At the r2SCAN level, an In atom (neighbours O at 2.04, 2.06, 2.06 and 2.09 Å; nearest metal In at 2.97 Å; 2.52 Å from the defect) at an O vacancy (charge +2; the missing O was bonded to 2 In and 1 Ga; nearest metals Ga at 2.1 Å, In at 2.5 Å, In at 2.5 Å, Ga at 2.6 Å and Ga at 3.3 Å) in amorphous InGaZnO4 (remark: such values missed their lab check, which had only other elements; a learned potential made the glass) shows a QCC C_Q for In-115 of -231 MHz and an EFG asymmetry parameter η of 0.51.